Simulation summary

Within TASK, oxygen vacancy (V_O) close to the interface between amorphous SiO$_2$ and amorphous InGaZnO$_4$ (site in the amorphous SiO$_2$ film, 1.5 Å off interface 2, CN = 2 (Si)) (remark: one site in one model; one charge is only metastable; includes a wider rearrangement of the stack; not converged with the cell's size; the same calculation in HSE06 missed its lab check) is found to have a thermodynamic transition level ε(+2/+1) relative to the valence band maximum of amorphous InGaZnO$_4$ of 3.95 eV.